First-principles data

Q: What does r2SCAN give for Ba6RhAu2 (Pnnm, orthorhombic)?
A: The distance between the nearest barium and rhodium atoms is 3.06 Å and the distance between the nearest barium and gold atoms is 3.29 Å.

Task: estimate the r2SCAN result for Ni7PtSi8 (P-1, triclinic).
Answer: distance between the nearest nickel and silicon atoms 2.24 Å and distance between the nearest platinum and silicon atoms 2.37 Å

Q: What does r2SCAN give for Ti3NbGa (P21/m)?
A: The Ti–Ti nearest-neighbor distance is 2.72 Å, the distance between the nearest titanium and gallium atoms is 2.73 Å and the distance between the nearest niobium and gallium atoms is 2.80 Å.

Q: What does r2SCAN+rVV10 give for HgGeS3 (P-1)?
A: The distance between the nearest germanium and sulfur atoms is 2.21 Å and the distance between the nearest mercury and sulfur atoms is 2.36 Å.